C5HfNb2Ta2 in C2/m, monoclinic | PBEsol (remark: without LO-TO splitting) | top zone-centre optical mode 650 1/cm
Ta5W4Cu in P4/mmm | PET-OMAD-S (machine-learned potential) | C44 64.02 GPa | Voigt-Reuss-Hill Poisson ratio ν_VRH 0.365 | isotropic aggregate V_P 4.178 km/s | shear sound speed (polycrystalline) 1.925 km/s | Debye characteristic temperature from elastic data 255.1 K
Pb7S3Se4 in C2/m | r2SCAN | a-axis length 7.453 Å | b-axis lattice constant 4.306 Å | lattice parameter c 24.75 Å
Ac2MgO4(100) surface in I4/mmm, tetragonal, 7.9 Å thick layer | SOGGA | ionization potential (IP) 4.1 eV
AgAu3In3Pd2 in P-62m, hexagonal, neutral antisite In on the Au sublattice (In_Au), calculated in a cell of 27 atoms | PBEsol | D(E) averaged from about 0.4 eV below to about 0.4 eV above E_F 0.335 states/eV per atom
GeLaRh(110) surface in I4_1md, tetragonal, 7.6 Å thick layer | HSE06 | work function 3.5 eV
cesium sulfide in Pnma, orthorhombic, neutral interstitial Kr (Kr_i), 48-atom cell, Cs-rich growth conditions | r2SCAN | formation enthalpy 1.4 eV
Pt2CuAl in P4/mmm, Rh substituting for Cu, 1 in 8 | r2SCAN | a-axis length 3.944 Å | lattice parameter c 3.562 Å | average nearest-neighbor distance at the 12-coordinate dopant site 2.715 Å | per-atom volume change ΔV/V_0 0.738 %
indium disilicate in C2/m, monoclinic | r2SCAN+rVV10 | ΔH_f -2.6 eV per atom
Ag2Ba in P6/mmm, hexagonal | LDA | D(E) averaged from about 0.2 eV below to about 0.2 eV above E_F 0.407 states/eV per atom | average v_F 5.834 10⁵ m/s
FeSc3Si3 in C2/m, monoclinic, Sc-site Ta (Ta_Sc) (10-fold site), 1/18 substitution | r2SCAN+SOC (remark: doubtful: it includes the strain energy of another functional's geometry) | energy of substitution 0.8 eV
CaZnSi in P63/mmc, neutral Zn-on-Ca antisite, 24-atom cell, from the pure elements | HSE06 (remark: doubtful: it includes the strain energy of another functional's geometry) | formation enthalpy 2.7 eV
ordered GaP0.625Sb0.375 in R3, rhombohedral, neutral interstitial P (P_i), 32-atom supercell, elemental reference states | HSE06 (remark: doubtful: it includes the strain energy of another functional's geometry) | formation enthalpy 2.3 eV
AuIn(10-10) surface in P6_3/mmc, hexagonal, 11.2 Å thick layer | r2SCAN | work function 4.1 eV
ordered In1.5Ga1.5S4 in Imm2, orthorhombic, neutral Ga vacancy (V_Ga) (6-fold site), calculated in a cell of 28 atoms | r2SCAN | average outward displacement of the defect's nearest neighbors 0.067 Å | largest displacement magnitude among host-lattice atoms 0.227 Å
GaPt2Si in P2_1/m, monoclinic, neutral Si vacancy (V_Si), 32-atom supercell, elemental reference states | r2SCAN+SOC (remark: doubtful: it includes the strain energy of another functional's geometry) | formation enthalpy 2.4 eV
BiFr3(110) surface in Fm-3m, cubic, 13.3 Å thick layer | r2SCAN+SOC (remark: doubtful: it includes the strain energy of another functional's geometry) | specific surface energy 0.1 J/m²
ordered BiSbS0.5Te2.5 in Cm, monoclinic | HSE06+D3(BJ) | theoretical largest eigenvalue gap in the neighborhood of the Fermi level 0.710 eV | theoretical electronic gap between occupied and empty levels 0.710 eV
BiScZr in P4/nmm, tetragonal | r2SCAN | D(E) averaged from about 0.2 eV below to about 0.2 eV above E_F 0.861 states/eV per atom
FrRb2Ag3As2 in R-3m, neutral Rb vacancy, 32-atom cell, from the pure elements | r2SCAN+D3(BJ) | formation enthalpy 2.3 eV
α-cristobalite germanium dioxide in P4_12_12, tetragonal | LDA | ΔH_f -1.9 eV per atom [measured: GeO2 (phase not stated): formation enthalpy -580 kJ/mol (298 K)]
CaO4U in R-3m, rhombohedral | M06-SX | theoretical largest eigenvalue gap in the neighborhood of the Fermi level 4.542 eV | theoretical electronic gap between occupied and empty levels 4.542 eV
Ti2MnTe6, neutral Mn-on-Te antisite (next to 2 Mn and 1 Ti) in a sheet, 27-atom cell, from the pure elements | r2SCAN (remark: doubtful: it includes the strain energy of another functional's geometry) | formation enthalpy 2.2 eV
Br4Cl2TeTl2 in C2/m, monoclinic, Tl-site Pb (Pb_Tl), 1/8 substitution | HSE06 (remark: doubtful: it includes the strain energy of another functional's geometry) | energy of substitution 1.2 eV